Simulation summary

At the rVV10 level, Sn2TiS2Se4 (P-3m1) (+3% biaxial strain in the (0001) plane, other dimensions held) shows a strain energy of 17.29 meV/atom and an average in-plane stress (tensile positive) of 3.498 GPa.
According to PET-OMat-S (machine-learned potential), Nb₅In intermetallic (P4/mmm) (+1.2% (001) biaxial strain) has a strain energy of 3.540 meV/atom and an average in-plane stress (tensile positive) of 2.455 GPa.
At the DFT-LDA level, rock-salt burnt lime (Fm-3m) (+1.5% strain applied along the [110] axis) shows a strain energy of 1.794 meV/atom and a longitudinal stress in uniaxial tension (+) or compression (−) of 3.066 GPa.
According to Stillinger-Weber (force field), greenockite (cadmium monosulfide) (-1.5% strain applied along the [1-100] axis) has a strain energy of 1.855 meV/atom and a longitudinal stress in uniaxial tension (+) or compression (−) of -1.596 GPa.